Simulation summary

With HSE06 hybrid DFT, we obtain for K2WCl6 (space group C2/m) an electronic permittivity of 3.07, a refractive index of 1.75, a birefringence of 0.027, a reflectance below the gap of 0.075 and an electronic polarisability of 22.9 Å³ per formula unit.